DFT results

## amorphous SiO2 with 4.1 OH per nm², reaction [C6H4N3]* + Hf(NMe2)4 → NMe2* + [C6H4N3]Hf(NMe2)3 (Hf(NMe2)4 = tetrakis(dimethylamido)hafnium) at a full inhibitor layer of benzotriazole (bound by benzotriazole + OH* → C6H4N3* + H2O; 2.1 per nm²), 1.45 nm² cell, gas at 10 Pa
transition-state theory on ωB97M-V//r²SCAN+rVV10 results
remark: not checked against measurements; an unconfirmed saddle; one patch of a glass that a learned potential made; the slab has a lower form; with estimated vibrations
log10 of the rate constant of the reaction from the adsorbed state in s⁻¹ (250 °C): 4.9